Computed values

WC run on HfNbSe4, sheet, +1% uniaxial strain in its plane, at right angles to a shortest lattice vector, other dimensions held finished: strain energy = 0.950 meV/atom, 2D uniaxial stress σ (positive in tension) = 0.769 N/m
MACE-MPA-0 (machine-learned potential) run on ordered Hf0.25Ti0.75Si (Pm, #6), +2.25% shear strain between [100] and [010] finished: strain energy = 3.452 meV/atom, shear stress τ = 3.195 GPa